| formula | symmetry | case | method | remark | result |
|---|---|---|---|---|---|
| Au (gold) | #225 | one chlorine atom captured by a single vacancy, equilibrium vacancies, 1 bar Cl$_{2}$, compound formation excluded | PBEsol on rescaled r²SCAN geometries | not checked against measurements | log₁₀ c$_{eq}$ (dissolved Cl atoms per host atom, T = 100 °C) -19.5; log₁₀ c$_{eq}$ (dissolved Cl atoms per host atom, T = 400 °C) -12.5; log₁₀ c$_{eq}$ (dissolved Cl atoms per host atom, T = 800 °C) -9.2 |
| IrO$_{2}$ (iridium(IV) oxide) | #136 | chlorine interstitial (Cl$_{\mathrm{i}}$), host O forced off its site and replaced there by Cl, exposed to 1 bar HCl + 1 bar H$_{2}$, compound formation suppressed | DFT (r2SCAN) | not checked against measurements | log₁₀ c$_{eq}$ (dissolved Cl atoms per host atom, T = 100 °C) -101.2; log₁₀ c$_{eq}$ (dissolved Cl atoms per host atom, T = 400 °C) -58.1; log₁₀ c$_{eq}$ (dissolved Cl atoms per host atom, T = 800 °C) -38.1 |
| TaB$_{2}$ (tantalum diboride) | #191 | chlorine interstitial (Cl$_{\mathrm{i}}$), P_Cl$_{2}$ = 1 bar, solid solution only, compounds not considered | DFT (r2SCAN) | not checked against measurements; the real crystal is probably full of vacancies, unlike this ideal one; the small cell strains the interstitial, raising its energy | log₁₀ c$_{eq}$ (dissolved Cl atoms per host atom, T = 100 °C) -157.0; log₁₀ c$_{eq}$ (dissolved Cl atoms per host atom, T = 400 °C) -89.3; log₁₀ c$_{eq}$ (dissolved Cl atoms per host atom, T = 800 °C) -57.9 |
| Ti$_{5}$Si$_{3}$ (pentatitanium trisilicide) | #193 | chlorine interstitial (Cl$_{\mathrm{i}}$), P_HCl = P_H$_{2}$ = 1 bar, solid solution only, compounds not considered | DFT (r2SCAN) | not checked against measurements | log₁₀ c$_{eq}$ (dissolved Cl atoms per host atom, T = 800 °C) -2.4 |
| RuO2 | P42/mnm | interstitial Cl, Cl takes a site of O and pushes that atom out, under 1 bar each of HCl and H2, if no compound forms | RPBE on rescaled r²SCAN geometries | not checked against measurements; run without spin, though r2SCAN would give the crystal moments | log₁₀ c$_{eq}$ (dissolved Cl atoms per host atom, T = 100 °C) -89.2; log₁₀ c$_{eq}$ (dissolved Cl atoms per host atom, T = 400 °C) -51.7; log₁₀ c$_{eq}$ (dissolved Cl atoms per host atom, T = 800 °C) -34.3 |